Simulation summary

Compound  Case  Theory  Remark  Isotropic ⁷³Ge hyperfine coupling a [MHz]  Axial ⁷³Ge hyperfine coupling b (A∥ = a + 2b) [MHz]
alpha-germanium  silicon–nitrogen complex (Si_Ge–N_Ge), at the measured lattice, charge 0, spin 1/2, about Cs symmetry, nucleus: Ge with 4 Ge at 2.44 to 2.45 Å, 2.44 Å from the atom with the most spin  hybrid DFT (HSE06)  the isotropic part lacks core polarization  -3.73  -1.79